DFT results

crystal, symmetry, case, method, result
Cl6 Co1 Li1 Tl2, Fm-3m, -, DFT-HSE06, calculated band gap 2.37 eV
Cl2 Cs1 Li1, P4/nmm, -, r2SCAN+rVV10, calculated least direct gap 6.12 eV
Cs1 Pb5 Rh2 Tl1 (0 0 1) surface, Cmmm, terminated at a different atomic plane, DFT-PBE, surface energy 0.27 J/m²
Mg1 Pr1 Sn1, Pnma, -, DFT-r2SCAN, density 5.72 g/cm³; energy above competing phases 21 meV/atom; states at Fermi level 0.45 per eV per atom
"GaSb, doped with 10^20.45 cm⁻³ Cd, grown at 700 °C with anion share 0.75", -, -, HSE (33% exact exchange) with PBEsol spin-orbit shift, acceptor level 0.0128 eV
C6 Ca1 Ga2 Mg1, P6mm, -, DFT-r2SCAN, formation energy -0.12 eV per atom
Cs2 Li1 O4 V1, Cmc21, -, DFT-r2SCAN, density 4.26 g/cm³; energy above competing phases -29 meV/atom; cohesive energy 4.82 eV/atom
tetragonal LiYO2, I41/amd, -, DFT-r2SCAN, formation energy -3.15 eV per atom